With LDA, we obtain for ZrWSi4 (space group F222) (using the TiWSi4 cell parameters) a near-Fermi-level density of states (DOS, window half-width ≈ 0.2 eV) of 0.293 states/eV per atom.

Calculations on divanadium nitride (space group R-3m) with SCAN yield a near-Fermi-level density of states (DOS, window half-width ≈ 0.2 eV) of 0.720 states/eV per atom and an average vF of 3.246 10⁵ m/s.

Calculations on Sn3SiGe4 (space group R3) (+1% biaxial strain parallel to (0001)) with r²SCAN yield a near-Fermi-level density of states (DOS, window half-width ≈ 0.2 eV) of 0.288 states/eV per atom, a strain energy of 1.370 meV/atom and an average in-plane stress (σxx + σyy)/2 (tensile > 0) of 0.971 GPa.

With LDA, we obtain for SrPd2AsBi (space group I4mm) (using the SrPd2AsSb cell parameters) a near-Fermi-level density of states (DOS, window half-width ≈ 0.2 eV) of 0.392 states/eV per atom.

With GGA-PBE, we obtain for HfCrN2 (space group P-6m2) (using the HfMoN2 cell parameters) (remark: doubtful) a near-Fermi-level density of states (DOS, window half-width ≈ 0.2 eV) of 0.447 states/eV per atom and an average vF of 1.417 10⁵ m/s.

With GGA-PBE, we obtain for SbNiO3 (space group P4mm) a near-Fermi-level density of states (DOS, window half-width ≈ 0.2 eV) of 0.410 states/eV per atom.

Calculations on PtCuAl3 (space group P3m1) with GGA-PBE yield a near-Fermi-level density of states (DOS, window half-width ≈ 0.2 eV) of 0.201 states/eV per atom, a Hill-averaged shear modulus GH of 69.76 GPa, a Hill-averaged Young's modulus of 176.3 GPa, a c11 of 204.5 GPa, a c12 of 85.37 GPa and a c13 of 63.33 GPa.

Calculations on Fe6PtPd (space group P4/mmm) with GGA-PBEsol yield a near-Fermi-level density of states (DOS, window half-width ≈ 0.2 eV) of 1.136 states/eV per atom, a spin polarisation near the Fermi level of -51.60 % and a largest local magnetic moment (spin contribution) of 2.674 μ_B.